At the r²SCAN level, a hydrogen interstitial defect in Hf1 O2 in Pca2_1, No. 29 shows a metastable E(0/+1) - E_VBM of 4.60 eV and a metastable E(−1/0) - E_VBM of 1.87 eV.
At the r²SCAN level, the (001) surface of BaCu3O4 in Cmmm (ending in half a plane of Ba over Cu3O4) shows an isotropic surface stress f (tensile positive) of 0.1 N/m.
According to r²SCAN, the C1 N1 Ti2 (10-11) surface in R-3m, No. 166 (terminated by half a plane of N, with Ti beneath) has a shift of the outer N atoms toward the vacuum, relative to the slab midplane of -0.16 Å.
At the r²SCAN with HSE06 band edges level, Mg on La's site in La2ScAlO6 in P21/c shows a zero-phonon line for electron capture in charge state 0 of 5.08 eV, a relaxation energy for electron capture in charge state 0 of 1.22 eV, an average phonon energy ⟨ħω⟩ for electron trapping at a defect of charge 0 of 60 meV, a HR factor S, lower limit (e⁻ capture, charge state 0) of 20.2, a classical CC-diagram barrier to nonradiative electron trapping by a defect of charge 0 of 3.07 eV and a luminescence band maximum for radiative capture of an electron by the defect with charge 0 of 3.86 eV.
At the r²SCAN level, the (10-11) surface of Sr4HfO6 in R-3c (ending in Sr over O, from the bulk band edges) shows a conduction band minimum below the vacuum level of 0.09 eV.
According to r²SCAN, a chemically disordered alloy of Cu2Cd0.25Mg0.75SiSe4 in Pmn2_1, No. 31 has a formation energy per atom of -0.60 eV atom⁻¹.
At the r²SCAN with HSE06 band edges level, interstitial Be in SrBe2N2 in I4/mcm (remark: further charges may be stable) shows an unpaired-spin count for q = +2 of 0.00 and an unpaired-spin count for q = +1 of 1.
According to HSE, the (101) surface of Cu2GaAlTe4 in I-42m (ending in half a plane of Ga over Te, from the bulk band edges) has a conduction band minimum below the vacuum level of 4.34 eV.
At the r²SCAN+rVV10 level, a random alloy of Ge0.938Cu0.062Se in Pnma shows an energy of mixing of 18.3 meV atom⁻¹, an interaction parameter Ω of 0.623 eV per shared site, a net magnetic spin moment μ_spin of 0.00 μB per atom, a volumetric mass density of 5.31 g/cm³ and a volume expansion relative to Vegard's rule of 1.1 %.
At the r²SCAN level, the B24 Ba3 La1 (001) surface in P4/mmm, No. 123 (terminated by half a plane of Ba, with B, 4 B, B, Ba, B, 4 B, B and La beneath) shows a shift of the outer Ba atoms toward the vacuum, relative to the slab midplane of -0.01 Å.
According to r²SCAN+rVV10, the Ag1 Bi2 Y1 (001) surface in P4/nmm, No. 129 (terminated by 2 Bi, with Y beneath) has a work function of 4.83 eV.
At the r²SCAN with HSE06 band edges level, sulfur at the chlorine position in B1 Cl2 K1 O3 Zn2 in R32, No. 155 (remark: further charges may be stable) shows an E(−1/0) - E_VBM of 2.94 eV and an E_CBM - E(−1/0) of 2.65 eV.
According to r²SCAN, a neutral Hf vacancy in Hf6Pd7Al16 in Fm-3m (Hf-rich) has a ΔE_f of 3.33 eV.
According to r²SCAN, the (010) surface of In2W3O12 in Pbcn (ending in 4 O over W and 2 W, from the bulk band edges) has an ionization potential (IP) of 10.34 eV.
According to r²SCAN with HSE06 band edges, zirconium at the lanthanum position in Ga3 La1 O7 Sr1 in Cmm2, No. 35 (in the growth regime where the defect forms most readily) has a formation energy (charge +1, Fermi level at VBM) of -2.02 eV and a formation energy (charge -1, Fermi level at VBM) of 6.58 eV.
At the HSE level, the Ag1 Bi1 Cr2 O8 (112) surface in I-4, No. 82 (O-terminated, with O and O beneath, from the bulk band edges) shows a conduction band minimum below the vacuum level of 5.30 eV.
At the r²SCAN level, the Ba2 Cd2 Cu2 S5 (10-1) surface in C2/m, No. 12 (Cd-terminated, with S beneath, from the bulk band edges) shows an ionization potential (IP) of 4.61 eV.
According to CCSD(T) embedded in RPA+, calcium interstitial migration in Al1 N1 (doubly positive) (remark: this method missed its lab check) has an energy barrier for diffusion within the (0 0 1) plane of 0.78 eV.
According to r²SCAN+rVV10 with HSE06 band edges, a tantalum interstitial in Cu3 Ta1 Te4 in P-43m, No. 215 has an E(+2/+3) - E_VBM of 0.06 eV, an E_CBM - E(+2/+3) of 1.66 eV, an E(+1/+2) - E_VBM of 0.49 eV, an E_CBM - E(+1/+2) of 1.23 eV, an E(0/+1) - E_VBM of 1.13 eV and an E_CBM - E(0/+1) of 0.58 eV.
According to r²SCAN on a learned potential's paths, silver interstitial migration in Ag2 Ba2 Ni1 O2 Se2 in I4/mmm, No. 139 (ion charge: 1, path: the easiest) has a migration energy of 0.02 eV.
According to r²SCAN+rVV10 with HSE06 band edges, a germanium vacancy defect in Ge2 Se1 Te1 in Pm, No. 6 (site at 0 0 0, multiplicity 1, Wyckoff letter a) (remark: Its formation energy is below zero at every Fermi level, so either the crystal takes up this defect in bulk, or a competing phase that would limit it isn't listed) has an E(−1/0) - E_VBM of 0.00 eV, an E_CBM - E(−1/0) of 0.20 eV, an E(−2/−1) - E_VBM of 0.00 eV and an E_CBM - E(−2/−1) of 0.20 eV.
At the r²SCAN level, a neutral copper vacancy defect in Cu1 O14 S2 Te2 Y2 in P-1, No. 2 (Cu-rich limit) shows a ΔE_f of 3.13 eV.
At the r²SCAN+U level, the Au1 F6 Fe1 (11-20) surface in R-3, No. 148 (F-terminated, with F and F beneath) shows a computed E_gap at the surface of 1.02 eV.
According to HSE, a chemically disordered alloy of CuB(S0.625Se0.375)2 in I-42d, No. 122 has a computed band gap of 2.50 eV.
According to HSE, the (100) surface of CsSCN in Pnma (ending in S over C (out of CsC), N, Cs (out of CsC) and S, from the bulk band edges) has an ionization potential (IP) of 7.68 eV.
At the r²SCAN+U level, the (110) surface of Ba2TaMoO6 in Fm-3m (ending in 2 O over Ba2TaMoO2) shows an occupied surface-state energy relative to the VBM of 0.35 eV, an E_CBM − E_SS (lowest unoccupied surface state) of 0.65 eV and an isotropic surface stress f (tensile positive) of -1.2 N/m.
According to r²SCAN+rVV10 with HSE06 band edges, Sb on Te's site in Rb2Te3 in Pnma (site 4c at 0.38 0.25 0.17, in the growth that favours it most) has a formation energy (charge +1, Fermi level at VBM) of 0.46 eV, a formation energy (charge 0, Fermi level at VBM) of 0.61 eV and a formation energy (charge -1, Fermi level at VBM) of 1.57 eV.
At the HSE level, a zirconium vacancy defect in Hf1 O4 Zr1 in P2_1, No. 4 shows an E(0/+1) - E_VBM of 1.07 eV, an E_CBM - E(0/+1) of 4.67 eV, an E(−1/0) - E_VBM of 1.53 eV, an E_CBM - E(−1/0) of 4.21 eV, an E(−2/−1) - E_VBM of 1.77 eV and an E_CBM - E(−2/−1) of 3.96 eV.
According to r²SCAN, the 8H-SiC (10-10) surface (terminated by half a plane of Si2C2, with Si3C3 beneath) has an isotropic surface stress f (tensile positive) of 3.1 N/m.
At the r²SCAN+rVV10 level, the Sb4 Sc5 Te1 (001) surface in Immm, No. 71 (terminated by half a plane of ScTe, with Sb beneath) shows a work function of 3.41 eV.
At the HSE level, a vacancy–magnesium defect pair (Vac_O–Mg_Cu) in cuprite (Cu2O) (remark: Mg_Cu–v_O(0) has rearranged away from the named sites) shows a pairing energy for Mg_Cu^× + Vac_O^× ⇌ (Mg_Cu–Vac_O)^× (positive means attraction) of 0.37 eV.
At the r²SCAN with HSE06 band edges level, Y on Ba's site in Ba(PF6)F in P-1 shows an E(−1/+1) - E_VBM of 5.52 eV and an E_CBM - E(−1/+1) of 3.16 eV.